Simulation summary

When As substituting for Ge at the (111) coherent twin boundary in Ge [Fd-3m] (charge +1) is calculated with HSE06 on r²SCAN geometries (VASP) (remark: not checked against measurements), the ΔE_seg (site adjacent to the fault plane, nearest position, negative = segregation favored) is -0.026 eV.

We ran RPBE on r²SCAN geometries on Ru-site Zn at the energy barrier top for 1/3[1-100] shear on (0001) in Ru [P63/mmc] (remark: not checked against measurements; the reference site may not be converged) and found that its ΔE_seg (site adjacent to the fault plane, nearest position, negative = segregation favored) is -0.566 eV.

We ran PBEsol on r²SCAN geometries on Cu-site Zn at the energy barrier top for 1/6[11-2] shear on (111) in Cu [Fm-3m] (remark: not checked against measurements) and found that its ΔE_seg (site adjacent to the fault plane, nearest position, negative = segregation favored) is -0.033 eV.

We ran r2SCAN meta-GGA on Ni on Rh's site at the coherent twin boundary on (111) in Rh [Fm-3m] (remark: not checked against measurements) and found that its ΔE_seg (site adjacent to the fault plane, nearest position, negative = segregation favored) is -0.031 eV and its ΔE_seg (most favorable site near the fault, negative = segregation favored) is -0.036 eV.

We ran PBEsol on rescaled r²SCAN geometries (VASP) on substitutional Ge on the Si site at the (4,4) quadruple Shockley stacking fault on the (0001) plane in SiC [P63mc] (4H polytype, Zhdanov numbers counted towards the Si face, charge 0) (remark: not checked against measurements) and found that its segregation energy at the site closest to the fault plane (relative to the bulk hexagonal site, negative if bound) is -0.001 eV.

When Nb_Ir at the (110) APB in IrAl [Pm-3m] (with a shift of 1/2[1-11], after sliding sideways from the ideal structure) is calculated with r2SCAN meta-GGA (remark: not checked against measurements; the guest's magnetic state differs between sites), the ΔE_seg (site adjacent to the fault plane, nearest position, negative = segregation favored) is -0.654 eV.

When In on Mo's site at the coherent twin boundary on (112) in Mo [Im-3m] is calculated with PBEsol on r²SCAN geometries (remark: not checked against measurements), the ΔE_seg (site adjacent to the fault plane, nearest position, negative = segregation favored) is -0.176 eV and the ΔE_seg (most favorable site near the fault, negative = segregation favored) is -0.183 eV.

When Ta replacing one Si atom at a depth of 3.1 Å in Ni-terminated δ-Ni2Si(100) (axes b < a < c) is calculated with RPBE on rescaled rev-vdW-DF2 geometries (remark: the same calculation in rev-vdW-DF2 missed its lab check on pure metals; reference state: metastable, as a structure with a displaced host atom lies lower), the segregation energy relative to the equivalent site 3.5 Å below the surface (negative if this site is favored) is -0.04 eV.

When interstitial Au atom at a coherent twin interface on the (111) plane of Si [Fd-3m] (charge +1) is calculated with HSE06 on r²SCAN geometries (VASP) (remark: not checked against measurements), the minimum segregation energy over the fault sites (E_seg < 0 when bound) is -0.119 eV.

When H interstitial at the (0001) I1 stacking fault in AlN [P63mc] (charge +1) is calculated with HSE06 on r²SCAN geometries (remark: not checked against measurements), the minimum segregation energy over sites in the planar fault, for the side of the polar fault on which the defect has the lower energy, negative if bound to the fault is 0.011 eV and the dopant segregation energy at the most favorable site near the fault, taken from the side of the polar fault with the lower dopant energy, negative values meaning segregation is favored is -0.031 eV.

We ran PBEsol on r²SCAN geometries on Tl substituting for In at the I1 intrinsic stacking fault on (0001) in InN [P63mc] (charge 0) (remark: not checked against measurements) and found that its ΔE_seg (site adjacent to the fault plane, nearest position, negative = segregation favored) is -0.014 eV and its ΔE_seg (most favorable site near the fault, negative = segregation favored) is -0.023 eV.

We ran rev-vdW-DF2 on a single Si-on-Co antisite defect 0.9 Å under the CoSi(100) surface with Co/Si termination (Si relaxes off the site) (remark: this method missed its lab check on pure metals) and found that its segregation energy relative to the equivalent site 4.3 Å below the surface (negative if this site is favored) is -1.68 eV.